Computed values

With HSE06 on r2SCAN geometries, we obtain for an O atom (bonded to 3 In; 3.91 Å from the defect) at interstitial H (charge -1; as H on metal; nearest metals In at 1.8 Å, In at 2.2 Å, In at 2.5 Å, In at 3.0 Å and In at 3.2 Å) in amorphous In-Ga-O with In:Ga = 2:1 (remark: such values missed their lab check; a learned potential made the glass; usually not the lowest form at this charge; includes a lasting rearrangement of the glass) a NQCC C_Q for ¹⁷O of 4.49 MHz. Calculations on an O atom (bonded to 1 In and 2 Ga at 1.84 to 2.12 Å) in amorphous In-Ga-O with In:Ga = 1:5 (defect-free, quenched sample 1) with HSE06 on r2SCAN geometries (remark: such values missed their lab check; a learned potential made the glass) yield a NQCC C_Q for ¹⁷O of 7.02 MHz.